formula	case	theory	remark	result
a Ga vacancy near the interface of Al2SiO5 on GaN(0001)	6.1 Å into the GaN from interface 1, the Ga face, (0001), of GaN against Al2SiO5, at a site bonded to 4 N	TASK	one site in one model; a metastable level in HSE06; a broken-symmetry spin state; the same calculation in HSE06 missed its lab check	energy of the +1/0 transition level relative to the valence-band edge of GaN 0.09 eV
nitrogen vacancy (V_N) in the vicinity of the SiO$_2$/GaN(1$\bar{1}$00) interface	distance from interface 1 into the GaN: 0.5 Å	TASK	one site in one model; a metastable level in HSE06; the defect moves or rebonds away from this site; includes a wider rearrangement of the stack; the same calculation in HSE06 missed its lab check	energy of the +3/+2 transition level relative to the valence-band edge of GaN 1.64 eV
nitrogen vacancy (V_N) in the vicinity of the Al$_2$O$_3$/GaN(0001) interface	0.9 Å from the Al$_2$O$_3$/N-face GaN(000$\bar{1}$) interface (interface 2), on the GaN side	TASK	one site in one model; a metastable level in HSE06; the same calculation in HSE06 missed its lab check	energy of the +2/+1 transition level relative to the valence-band edge of GaN 0.19 eV
N dangling bond plus added F (two Si back-bonds) near the Si$_3$N$_4$/GaN polar-face interfaces	5.4 Å deep in a-Si$_3$N$_4$ on Ga-face GaN (0001), interface 1	HISS	one site in one model; a lower structure may be missing; the passivant doesn't stay bonded at the defect; the defect moves or rebonds away from this site; the same calculation in HSE06 missed its lab check	energy of the -1/-2 transition level relative to the valence-band edge of GaN 3.17 eV
a Ga vacancy near the interface of pseudomorphic Al0.25Ga0.75N on GaN(0001)	6.1 Å into the Al0.25Ga0.75N from interface 2, the N face, (000-1), of GaN against Al0.25Ga0.75N, at a site bonded to 4 N	r2SCAN	one site in one model; one charge is only metastable; the defect moves or rebonds away from this site; includes a wider rearrangement of the stack; not converged with the cell's size; the same calculation in HSE06 missed its lab check	energy of the +4/+3 transition level relative to the valence-band edge of GaN -0.53 eV; energy of the +3/0 transition level relative to the valence-band edge of GaN -0.04 eV
oxygen vacancy (V_O) in the vicinity of the HfO$_2$/GaN(0001) interface	0.8 Å deep in a-HfO$_2$ on Ga-face GaN (0001), interface 1	HSE06	one site in one model; one charge is only metastable; this method missed its lab check	energy of the -1/-2 transition level relative to the valence-band edge of GaN 4.24 eV
interface-adjacent H interstitial at the coherent Al$_{0.5}$Ga$_{0.5}$N/GaN(0001) heterointerface	Ga-polar (0001) GaN/Al$_{0.5}$Ga$_{0.5}$N interface 1, 6.3 Å into the Al$_{0.5}$Ga$_{0.5}$N, charge +1 bonded to 1 Ga and 1 N, charge -1 bonded to 2 Al and 1 Ga	TASK	one site in one model; its depth differs with its charge; the same calculation in HSE06 missed its lab check	energy of the +1/-1 transition level relative to the valence-band edge of GaN 2.37 eV